First-principles data

[r2SCAN] ScInN2 (space group I41/amd): volume = 12.0 Å³ per atom